{"compound": "La2OsIr3Si4", "space_group": "C222", "method": "PBE", "density [g/cm³]": 10.77, "energy above competing phases [meV/atom]": -5, "cohesive energy [eV/atom]": 6.68, "states at Fermi level [per eV per atom]": 0.32}